- Ge$_{5}$SiN$_{8}$ (F$\bar{4}$3m, No. 216), +0.75% biaxial strain in the (111) plane: DFT-PBEsol theoretical bandgap energy 1.82 eV